Computed values

## C (space group Fd-3m, no. 227), substitutional Ag atom
DFT (r2SCAN) results
nearest-neighbour distance d_NN of Ag (neighbour: C), charge 0: 1.88 Å
off-center distance of the Ag dopant, charge state 0: 0.01 Å
nearest-neighbour distance d_NN of Ag (neighbour: C), charge -1: 1.87 Å
off-center distance of the Ag dopant, charge state -1: 0.09 Å
nearest-neighbour distance d_NN of Ag (neighbour: C), charge -2: 1.89 Å
off-center distance of the Ag dopant, charge state -2: 0.04 Å

## 4H-SiC (space group P6₃mc, no. 186), Ag substituting for Si, on the 2b site with 4 C neighbours at a mean 1.89 Å
hybrid DFT (HSE06) results
nearest-neighbour distance d_NN of Ag (neighbour: C), charge -2: 2.14 Å
off-center distance of the Ag dopant, charge state -2: 0.01 Å
nearest-neighbour distance d_NN of Ag (neighbour: C), charge -3: 2.16 Å
off-center distance of the Ag dopant, charge state -3: 0.00 Å